{"compound": "SrCu₂Al₅", "space_group": "Immm", "method": "r2SCAN", "average interband ε₂ between 800 and 2500 nm": 21}
{"compound": "CoTaTe₂", "space_group": "P2₁/c", "method": "r2SCAN+rVV10", "bulk modulus divided by modulus of rigidity": 2.10, "longitudinal sound velocity vL [km s⁻¹]": 2.71, "transverse sound velocity [km s⁻¹]": 1.46, "average sound speed v_avg [km s⁻¹]": 1.63, "Debye temp. [K]": 171, "minimum lattice thermal conductivity κ_min [W/(m·K)]": 0.39}
{"compound": "BaAu₂Bi₂", "space_group": "I4/mmm", "method": "r2SCAN+rVV10", "average QTAIM charge of Ba [e]": 1.38, "average QTAIM charge of Au [e]": -0.74, "average QTAIM charge of Bi [e]": 0.06}
{"compound": "RbCeHg₂I₈", "space_group": "P1̄", "method": "r2SCAN+U", "average QTAIM charge of Rb [e]": 0.86, "average QTAIM charge of Ce [e]": 1.86, "average QTAIM charge of Hg [e]": 0.48, "average QTAIM charge of I [e]": -0.46}
{"compound": "TbAc₂InO₆", "space_group": "P2₁/c", "method": "r2SCAN shifted to the HSE06 gap", "refractive index (589 nm, nearly ⊥ ab plane)": 2.02, "index of refraction for b-polarized light (589 nm)": 2.04, "refractive index for 589 nm light polarised at an angle of 6° to the a-axis": 2.05}
{"compound": "Ti₃Nb₃Ge₄", "space_group": "Amm2", "method": "r2SCAN", "intensity reflection coefficient at 450 nm [%]": 48, "intensity reflection coefficient at 550 nm [%]": 50, "intensity reflection coefficient at 633 nm [%]": 50, "intensity reflection coefficient at 650 nm [%]": 51}
{"compound": "La₂Rh₂Ge", "space_group": "C2/c", "method": "r2SCAN", "L* (CIELAB colour)": 76, "a*": 2, "CIELAB yellow-blue coordinate b*": 0.00, "CIELAB chroma C*": 2}
{"compound": "La₂Pt₃AgGa₄", "space_group": "P4̄m2", "method": "r2SCAN", "closest Pt–Ga contact distance [Å]": 2.49, "closest Ag–Ga contact distance [Å]": 2.58, "closest La–Pt contact distance [Å]": 3.31}